transition-state theory on HSE06-D3(BJ)//r2SCAN+rVV10 run on amorphous HfO2 with 6.7 OH per nm², reaction O-[C4H12NSi]* + Hf(NEtMe)4 → O-Hf(NEtMe)3* + [C4H12NSi]NEtMe (Hf(NEtMe)4 = tetrakis(ethylmethylamido)hafnium) at a full inhibitor layer of bis(dimethylamino)dimethylsilane (bound by SiMe2(NMe2)2 + H* → SiC4H12N* + C2H7N; 1.7 per nm²), 1.19 nm² cell, gas at 10 Pa (remark: not checked against measurements; a higher saddle may lie on the way; from a constrained structure, not a true saddle; one patch of a glass that a learned potential made; other bonds change too; the true top may be higher; with estimated vibrations) finished: log10 of the rate constant of the reaction from the adsorbed state in s⁻¹ (250 °C) = -8.8